r²SCAN run on HfV4In (#216) finished: Fermi-level density of states = 0.87 per eV per atom